At the GFN1-xTB (tight binding) level, Ge5C3 [P-43m] shows a minimum optical phonon frequency ω$_{min}$ at the Γ point (imaginary modes negative) of 113.3 cm-1.
At the rev-vdW-DF2 level, SnSiMoO6 [R3] shows a magnetic moment per atom of 0.22 Bohr magnetons per atom.